DFT results

B diffusion along the symmetrical [1-10] tilt boundary (Σ = 3, (111) boundary plane) in face-centred cubic Ir / RPBE (remark: the same calculation in r2SCAN missed its lab check) / Q along [1-10] (formation + migration): 1.67 eV / Q along [11-2] (formation + migration): 1.67 eV / activation energy in the easiest direction minus the bulk value: -0.59 eV / activation enthalpy of s·δ·Dgb relative to volume diffusion, lowest-energy direction: -0.57 eV